Eu3SnTeI6 [R3m] by r²SCAN+rVV10 -> magnetic moment per atom 1.91 μ_B/atom